According to r2SCAN+rVV10, La4SnTe3 [I4/mmm] has a shear modulus μ of 30.5 GPa, a Young modulus of 77.8 GPa, a Poisson's ratio (μ) of 0.27, a mass per unit volume of 6.41 g/cm^3, a bulk modulus under hydrostatic loading of 57.6 GPa and a universal anisotropy of 2.7.
According to r2SCAN+U, Cu2Mn3TiP6O24 [P1] has a shear modulus μ of 46.4 GPa, a Young modulus of 120 GPa, a Poisson's ratio (μ) of 0.30, a mass per unit volume of 3.53 g/cm^3, a bulk modulus under hydrostatic loading of 97.1 GPa and a universal anisotropy of 0.57.
At the DFT-r2SCAN level, Al8Ge [I4/mmm] shows a shear modulus μ of 31.3 GPa, a Young modulus of 84.0 GPa, a Poisson's ratio (μ) of 0.34, a mass per unit volume of 3.30 g/cm^3, a bulk modulus under hydrostatic loading of 88.6 GPa and a universal anisotropy of 0.11.
When ICl3 (P-1) is measured, the density is 3117 kg/m³ (288 K). According to r2SCAN+rVV10, ICl3 [P-1] has a shear modulus μ of 7.4 GPa, a Young modulus of 18.6 GPa, a Poisson's ratio (μ) of 0.25, a mass per unit volume of 3.28 g/cm^3, a bulk modulus under hydrostatic loading of 11.8 GPa and a universal anisotropy of 1.9.
At the DFT-r2SCAN level, In2ZnZr3 [P4/mmm] shows a shear modulus μ of 51.4 GPa, a Young modulus of 132 GPa, a Poisson's ratio (μ) of 0.29, a mass per unit volume of 7.60 g/cm^3, a bulk modulus under hydrostatic loading of 103 GPa and a universal anisotropy of 0.59.
At the r2SCAN+U level, NiMn2V3P6O24 [R3] shows a shear modulus μ of 56.7 GPa, a Young modulus of 149 GPa, a Poisson's ratio (μ) of 0.32, a mass per unit volume of 3.41 g/cm^3, a bulk modulus under hydrostatic loading of 136 GPa and a universal anisotropy of 0.19.
At the r2SCAN+rVV10 level, Ba4Te3F2 [C2/m] shows a shear modulus μ of 17.0 GPa, a Young modulus of 44.1 GPa, a Poisson's ratio (μ) of 0.29, a mass per unit volume of 5.33 g/cm^3, a bulk modulus under hydrostatic loading of 35.0 GPa and a universal anisotropy of 0.81.
According to DFT-r2SCAN, Sc10Sn3Sb3 [P-62m] has a shear modulus μ of 51.2 GPa, a Young modulus of 126 GPa, a Poisson's ratio (μ) of 0.23, a mass per unit volume of 5.26 g/cm^3, a bulk modulus under hydrostatic loading of 78.2 GPa and a universal anisotropy of 0.04.